Computed values

| Compound | Case | Method | Remark | Isotropic ¹¹⁹Sn hyperfine coupling a [MHz] | Axial ¹¹⁹Sn hyperfine coupling b (A∥ = a + 2b) [MHz] |
|---|---|---|---|---|---|
| tetragonal rutile SnO₂ | calcium incorporated on the tin sublattice, charge -1, spin 1/2, about Cs symmetry, nucleus: Sn with 6 O at 1.96 to 2.14 Å, 2.14 Å from the atom with the most spin | DD-PBE0 on HSE06 geometries | the isotropic part lacks core polarization | 111 | 5.56 |